diruthenium phosphide in No. 225 by DFT-PBEsol => electronic density of states near the Fermi level (within about 0.2 eV) 1.235 states/eV per atom, mean Fermi velocity ⟨v_F⟩ 5.087 10⁵ m/s, Voigt–Reuss–Hill shear modulus 63.23 GPa, Hill-averaged Young's modulus 176.0 GPa, C11 460.0 GPa, C12 176.6 GPa